PW6B95-D3(BJ)//ωB97X-D3(BJ) predicts that the product complex of the gas-phase abstraction Rh(Me-amd)(CO)2 + O → Rh(CH3NC(CH2)NCH3)(CO)2 + OH (triplet; Me-amd: N,N'-dimethylacetamidinate) (remark: not checked against measurements) has a 298 K enthalpy referenced to the isolated reactants of -122.4 kJ mol⁻¹.
PBE0-D3(BJ)//ωB97X-D3(BJ) gives the reactant-side complex (gas-phase protolysis, MoCl$_3$F$_2$ + HF → MoCl$_2$F$_3$ + HCl) (doublet) (remark: not checked against measurements) a 298 K enthalpy referenced to the isolated reactants of -31.3 kJ mol⁻¹.